Calculations on Zn7In8Al8SnO32 (space group Fmm2) with DFT (r2SCAN) yield an electronic permittivity by r2SCAN of 4.15.
With DFT (r2SCAN), we obtain for AgHg2AlS4 (space group I-42m) an electronic permittivity by r2SCAN of 6.97.
With DFT (r2SCAN), we obtain for hexagonal YGaO3 (space group P63cm) an electronic permittivity by r2SCAN of 3.90.
With DFT (r2SCAN), we obtain for ZnGeTeO6 (space group P321) an electronic permittivity by r2SCAN of 4.02.
Calculations on InAsSe (space group Pbam) with DFT (r2SCAN) yield an electronic permittivity by r2SCAN of 9.17.
Calculations on SrY2O4 (space group Pnma) with DFT (r2SCAN) yield an electronic permittivity by r2SCAN of 3.85.
With DFT (r2SCAN), we obtain for Ga8SnSi7O28 (space group P1) an electronic permittivity by r2SCAN of 3.11.
Calculations on HgBeSe2 (space group I-42d) with DFT (r2SCAN) yield an electronic permittivity by r2SCAN of 7.86.
With DFT (r2SCAN), we obtain for CaLu2O4 (space group Pnma) an electronic permittivity by r2SCAN of 4.00.
With DFT (r2SCAN), we obtain for Li2BeSiO4 (space group Pc) an electronic permittivity by r2SCAN of 2.67.
Calculations on Ga7Te10 (space group R32) with DFT (r2SCAN) yield an electronic permittivity by r2SCAN of 8.57.
Calculations on LaSBr (space group Pbca) with DFT (r2SCAN) yield an electronic permittivity by r2SCAN of 4.88.
With DFT (r2SCAN), we obtain for AgHg2InS4 (space group I-42m) an electronic permittivity by r2SCAN of 9.04.
With DFT (r2SCAN), we obtain for ZnAl2S4 (space group I-4) an electronic permittivity by r2SCAN of 4.74.
Calculations on CdZn4Te5 (space group P3m1) with DFT (r2SCAN) yield an electronic permittivity by r2SCAN of 7.62.
With DFT (r2SCAN), we obtain for La2Si3O9 (space group P-1) an electronic permittivity by r2SCAN of 2.83.